## amorphous gallium-zinc oxide (1:1 Ga:Zn), O atom (neighbours Ga at 1.83 Å (which has 3 O), Ga at 1.90 Å (4 O), Zn at 2.14 Å (5 O); 2.95 Å from the defect) at an O vacancy (charge +1; the missing O was bonded to 2 Ga and 1 Zn; nearest metals Ga at 1.9 Å, Zn at 1.9 Å, Ga at 2.5 Å, Zn at 3.0 Å and Ga at 3.4 Å)
LAK on r2SCAN geometries results
remark: a learned potential made the glass; this form is never the stable one in HSE06
s-orbital spin population in the atom's PAW sphere: 0.005 electrons
p component of the local spin magnetization in the PAW sphere: 0.076 electrons

## InGaZnO4 (amorphous, low density, 4.75 g/cm³), Zn atom (neighbours O at 1.86, 1.88 and 1.91 Å; nearest metal Ga at 3.06 Å; 4.64 Å from the defect) at an O vacancy holding two H (charge +1; as H2; the missing O was bonded to 1 Ga and 2 Zn; nearest metals Ga at 1.8 Å, Zn at 2.6 Å, Zn at 2.8 Å, In at 3.1 Å and Ga at 3.7 Å)
r²SCAN results
remark: a learned potential made the glass; the structure isn't a minimum in HSE06; this form is never the stable one in HSE06
s-orbital spin population in the atom's PAW sphere: 0.004 electrons
p component of the local spin magnetization in the PAW sphere: 0.003 electrons
d-projected spin population within the atomic PAW sphere: 0.001 electrons

## amorphous indium-zinc oxide (2:1 In:Zn), In atom (neighbours O at 2.08, 2.18, 2.22, 2.26 and 2.28 Å; nearest metal In at 3.01 Å; 1.88 Å from the defect) at an O vacancy (charge +1; the missing O was bonded to 3 In; nearest metals In at 1.5 Å, In at 1.9 Å, In at 3.4 Å, Zn at 3.5 Å and In at 3.5 Å)
HSE06 on r2SCAN geometries results
remark: a learned potential made the glass; it may ionize in a larger cell; this form is never the stable one in HSE06
s-orbital spin population in the atom's PAW sphere: 0.035 electrons
p component of the local spin magnetization in the PAW sphere: 0.035 electrons
d-projected spin population within the atomic PAW sphere: 0.012 electrons

## amorphous gallium-zinc oxide (5:1 Ga:Zn), O atom (neighbours Ga at 1.86 Å (which has 4 O), Zn at 1.94 Å (4 O), Ga at 2.03 Å (4 O); 2.26 Å from the defect) at an O vacancy holding two H (charge +1; as one H on metal and a hydroxyl; the missing O was bonded to 3 Ga; nearest metals Ga at 1.8 Å, Ga at 1.9 Å, Ga at 2.3 Å, Zn at 2.8 Å and Ga at 3.0 Å)
LAK on r2SCAN geometries results
remark: a learned potential made the glass; this form is never the stable one in HSE06
s-orbital spin population in the atom's PAW sphere: 0.009 electrons
p component of the local spin magnetization in the PAW sphere: 0.071 electrons

## non-crystalline In–Ga–Zn oxide with [In]:[Ga]:[Zn] = 5:1:6, H atom (neighbours Zn at 1.71 Å (which has 3 O), Zn at 1.85 Å (3 O), Zn at 1.96 Å (4 O); nearest O at 2.57 and 2.59 Å; H at 1.96 Å) at an O vacancy holding two H (charge +1; as two H on metals; the missing O was bonded to 4 Zn; nearest metals Zn at 1.8 Å, Zn at 1.9 Å, Zn at 1.9 Å, Zn at 2.1 Å and Ga at 3.5 Å)
r²SCAN results
remark: a learned potential made the glass; the structure isn't a minimum in HSE06; this form is never the stable one in HSE06
s-orbital spin population in the atom's PAW sphere: 0.100 electrons

## non-crystalline In–Ga–Zn oxide with [In]:[Ga]:[Zn] = 1:4:1, Ga atom (neighbours O at 1.82, 1.83 and 1.91 Å; nearest metal Ga at 3.07 Å; 1.82 Å from the defect) with the most spin in its sphere at an O vacancy (charge +1; the missing O was bonded to 1 Ga and 2 Zn; nearest metals Ga at 1.8 Å, Zn at 2.0 Å, Zn at 2.3 Å, Ga at 3.2 Å and Ga at 3.5 Å)
HSE06 on r2SCAN geometries results
remark: a learned potential made the glass; this form is never the stable one in HSE06
s-orbital spin population in the atom's PAW sphere: 0.102 electrons
p component of the local spin magnetization in the PAW sphere: 0.104 electrons
d-projected spin population within the atomic PAW sphere: 0.007 electrons

## non-crystalline In–Ga–Zn oxide with [In]:[Ga]:[Zn] = 3:2:1, O atom (neighbours Ga at 1.83 Å (which has 2 O), Ga at 1.87 Å (4 O), Ga at 1.90 Å (5 O); 2.84 Å from the defect) at an O vacancy holding one H (charge 0; as H on metal; the missing O was bonded to 2 In and 1 Ga; nearest metals Ga at 1.9 Å, In at 2.0 Å, In at 2.3 Å, Ga at 3.3 Å and Zn at 3.4 Å)
LAK on r2SCAN geometries results
remark: a learned potential made the glass; it may ionize in a larger cell; this form is never the stable one in HSE06
s-orbital spin population in the atom's PAW sphere: 0.007 electrons
p component of the local spin magnetization in the PAW sphere: 0.067 electrons

## non-crystalline In–Ga–Zn oxide with [In]:[Ga]:[Zn] = 2:1:2, In atom (neighbours O at 2.04, 2.21, 2.23, 2.30 and 2.35 Å; H at 1.93 Å; nearest metal Ga at 3.00 Å; 1.93 Å from the defect) at an O vacancy holding one H (charge 0; as H on metal; the missing O was bonded to 3 In and 1 Ga; nearest metals Ga at 1.8 Å, In at 2.4 Å, In at 2.5 Å, In at 2.6 Å and Ga at 3.4 Å)
LAK on r2SCAN geometries results
remark: a learned potential made the glass; it may ionize in a larger cell; this form is never the stable one in HSE06
s-orbital spin population in the atom's PAW sphere: 0.003 electrons
p component of the local spin magnetization in the PAW sphere: 0.006 electrons
d-projected spin population within the atomic PAW sphere: 0.002 electrons

## amorphous indium-gallium oxide (1:2 In:Ga), In atom (neighbours O at 2.11, 2.16, 2.18, 2.20, 2.24 and 2.28 Å; nearest metal Ga at 2.95 Å; 4.35 Å from the defect) at an O vacancy (charge +1; the missing O was bonded to 3 Ga; nearest metals Ga at 1.8 Å, Ga at 2.3 Å, Ga at 2.7 Å, Ga at 2.9 Å and Ga at 3.0 Å)
LAK on r2SCAN geometries results
remark: a learned potential made the glass; it may ionize in a larger cell; this form is never the stable one in HSE06
s-orbital spin population in the atom's PAW sphere: 0.003 electrons
p component of the local spin magnetization in the PAW sphere: 0.000 electrons
d-projected spin population within the atomic PAW sphere: 0.000 electrons

## non-crystalline In–Ga–Zn oxide with [In]:[Ga]:[Zn] = 1:3:6, O atom (neighbours Ga at 1.85 Å (which has 3 O), Zn at 2.02 Å (4 O), In at 2.18 Å (6 O); 3.07 Å from the defect) at an O vacancy (charge +1; the missing O was bonded to 1 In, 1 Ga and 2 Zn; nearest metals Ga at 1.9 Å, Zn at 2.0 Å, Zn at 2.3 Å, In at 2.8 Å and Ga at 3.5 Å)
r²SCAN results
remark: a learned potential made the glass; this form is never the stable one in HSE06
s-orbital spin population in the atom's PAW sphere: 0.005 electrons
p component of the local spin magnetization in the PAW sphere: 0.085 electrons

## non-crystalline In–Ga–Zn oxide with [In]:[Ga]:[Zn] = 2:3:1, Ga atom (neighbours O at 1.83, 1.83, 1.84 and 1.86 Å; nearest metal Ga at 2.84 Å; 4.58 Å from the defect) at an O vacancy (charge +1; the missing O was bonded to 1 In and 2 Ga; nearest metals Ga at 1.8 Å, In at 1.9 Å, Ga at 2.8 Å, Ga at 3.2 Å and Ga at 3.6 Å)
r²SCAN results
remark: a learned potential made the glass; this form is never the stable one in HSE06
s-orbital spin population in the atom's PAW sphere: 0.002 electrons
p component of the local spin magnetization in the PAW sphere: 0.001 electrons
d-projected spin population within the atomic PAW sphere: 0.001 electrons

## Ga2O3 with an amorphous structure, O atom (neighbours Ga at 1.86 Å (which has 3 O), Ga at 1.88 Å (5 O), Ga at 1.91 Å (4 O); 2.6 Å from the defect) at an O vacancy holding one H (charge 0; as H on metal; the missing O was bonded to 3 Ga; nearest metals Ga at 1.9 Å, Ga at 2.0 Å, Ga at 3.0 Å, Ga at 3.0 Å and Ga at 3.0 Å)
r²SCAN results
remark: a learned potential made the glass; this form is never the stable one in HSE06
s-orbital spin population in the atom's PAW sphere: 0.011 electrons
p component of the local spin magnetization in the PAW sphere: 0.055 electrons